Computed values

With r2SCAN+D3(BJ), we obtain for BiTe (Fm-3m, No. 225) (-0.75% biaxial strain in the (001) plane) a calculated band gap of 0.00 eV.

With HSE06, we obtain for Sr3Tl (P4/mmm) (on the lattice of Sr3Al) an elastic constant C44 of 16.02 GPa, a Poisson's ratio (Hill average) of 0.263, a longitudinal speed of sound in a polycrystal of 2.831 km/s, a transverse speed of sound in a polycrystal of 1.606 km/s and an elastic Debye temperature of 151.5 K.

Calculations on BiAlRu3Y (P-6m2, No. 187) with HSE06 (remark: doubtful) yield a volume of 18.7 Å³ per atom.

Calculations on PbAg2CaSSe3 (P1, No. 1) (at 1.5 GPa) with PET-MAD-S 1.6 (machine-learned potential) yield a volume of 24.7 Å³ per atom.

With PBEsol, we obtain for AuCs5O2Se (P4/mmm, No. 123) a bulk modulus of 22 GPa.

Calculations on NiIrMnV (Pmmm, No. 47) (on the lattice of VMnIrRh) with PBEsol (remark: doubtful) yield a density of states within about 0.2 eV of the Fermi level of 0.990 states/eV per atom, a mean Fermi velocity of 2.786 10⁵ m/s, a spin polarisation near the Fermi level of -6.30 %, a largest spin moment on one atom of 2.612 μB, a magnetocrystalline anisotropy (positive for an easy axis) of -0.279 meV/atom and a magnetocrystalline anisotropy per volume (positive for an easy axis) of -3.457 MJ/m³.

Calculations on AlInAs2 (P3m1, No. 156) (-3% biaxial strain in the (11-20) plane, other dimensions held) with PET-OMAD-S (machine-learned potential) (remark: without LO-TO splitting) yield a top optical phonon of 364 cm⁻¹.

Calculations on WVO4 (I41md) (+3% uniaxial strain along [100], other dimensions held) with PBEsol yield a density of states within about 0.4 eV of the Fermi level of 0.411 states/eV per atom, an energy relative to the unstrained cell of 12.93 meV/atom and a uniaxial stress, positive in tension of 13.91 GPa.

Calculations on GaMnInH6 (P312, No. 149) with PBEsol yield a mean distance to the nearest neighbour of 1.738 Å and a lattice constant a of 4.321 Å.

When unstrained ZnS (phase not stated) is measured, the refractive index is 2.356 (Ag-activated). Calculations on rocksalt ZnS (-0.8% biaxial strain in the (001) plane) with PBEsol yield a reflectance at 589 nm of 30.53 %, a refractive index at 589 nm of 3.470, an extinction coefficient at 589 nm of 0.008, a refractive index at 193 nm of 1.466 and an extinction coefficient at 193 nm of 2.435.

Calculations on Co2Fe2Mn3 (R3m, No. 160) (-0.5% biaxial strain in the (0001) plane) with HSE06 yield a calculated band gap of 0.00 eV.

Calculations on VPt7 (Fm-3m) with LAK (remark: doubtful) yield a net moment of 0.15 μB per atom.

Experimentally, Bi2Rh (phase not stated) has a band gap of 0 eV (a metal, no gap). With HSE06, we obtain for Bi2Rh (C2/m, No. 12) a calculated band gap of 0.00 eV.

With LDA+U, we obtain for monoclinic Co2Na2TeO6 a net moment of 0.55 μB per atom.

Calculations on CSe2 (P42/mnm, No. 136) (at 2 GPa, started as P42/mnm) with rVV10 yield a volume of 25.0 Å³ per atom.

With PBEsol, we obtain for NiPt2Ru3 (C2/m, No. 12) a density of states within about 0.2 eV of the Fermi level of 1.210 states/eV per atom, a shear modulus (Hill average) of 163.3 GPa, a Young's modulus (Hill average) of 415.7 GPa, a Poisson's ratio (Hill average) of 0.273, a longitudinal speed of sound in a polycrystal of 5.814 km/s and a transverse speed of sound in a polycrystal of 3.251 km/s.

Calculations on Al4V2Y (I4/mmm, No. 139) with MACE-MPA-0 (machine-learned potential) yield a bulk modulus of 104 GPa.

Calculations on XeC2O4F2 (C2/m) (-4.5% biaxial strain in the (100) plane) with rMS-RPBEl (remark: doubtful) yield a hole mass (harmonic mean over directions) of 3.568 m_e.

With PBEsol, we obtain for AgYSe2 (R-3m, No. 166) a volume of 23.0 Å³ per atom.

With r2SCAN, we obtain for Ti4ZnRh (P4/nmm) (at 16 GPa) a density of states within about 0.4 eV of the Fermi level of 0.589 states/eV per atom.

Calculations on AuPtCu7 (Imm2, No. 44) (+0.8% biaxial strain in the (100) plane) with r2SCAN yield a volume of 12.8 Å³ per atom.

With PBEsol, we obtain for Ni12FeMn3 (Im-3m, No. 229) (remark: doubtful) a density of states within about 0.4 eV of the Fermi level of 0.980 states/eV per atom and a largest spin moment on one atom of 3.085 μB.

Calculations on Cu3Ag7 (C2/m, No. 12) (at 4 GPa) with MACE-MPA-0 (machine-learned potential) yield a volume of 15.7 Å³ per atom.

Calculations on Al7Mo6 (R-3m, No. 166) (-1% uniaxial strain along [0001]) with r2SCAN+D3(BJ) yield a volume of 14.5 Å³ per atom.

With r2SCAN, we obtain for LuYSrF8 (C2/m, No. 12) (remark: doubtful: the cells may differ in a second way, such as a distortion that only some of them made, so their differences needn't come from the stated change) an energy relative to the C2 order of -2.411 meV/atom.

With r2SCAN, we obtain for Al3GaSc3N7 (R3m, No. 160) (-1% uniaxial strain along [1-100]) a hole mass (harmonic mean over directions) of 0.689 m_e, an energy relative to the unstrained cell of 1.304 meV/atom and a uniaxial stress, positive in tension of -4.106 GPa.

Calculations on orthorhombic TaLaO4 (+3% uniaxial strain along [100]) with PBEsol (remark: doubtful) yield a hole mass (harmonic mean over directions) of 2.415 m_e.

Calculations on AlAsSiS (P3m1) (+1% biaxial strain in the (0001) plane) with LDA yield an onset of strong absorption (10 per μm) of 2.340 eV, a reflectance at 589 nm of 32.36 %, a refractive index at 589 nm of 3.617, an extinction coefficient at 589 nm of 0.273, a refractive index at 193 nm of 1.579 and an extinction coefficient at 193 nm of 3.043.

With PBEsol+DMFT, we obtain for Ni2AuCuCo (P4mm, No. 99) a largest lasting moment of a d shell in the paramagnet of 1.418 μB, a largest instantaneous moment of a d shell of 1.779 μB and a mass enhancement of the quasiparticles of 4.159.

Calculations on HfLiRbF6 (P312, No. 149) with HSE06 yield an energy of formation of -3.62 eV per atom.

Calculations on Cd4Zn2Se3Te3 (Cm, No. 8) with optB88-vdW yield a hole mass (harmonic mean over directions) of 0.149 m_e.

Calculations on Ag4SiGeS6 (P1, No. 1) (+2% uniaxial strain along [100], other dimensions held) with HSE06 yield a calculated band gap of 1.89 eV.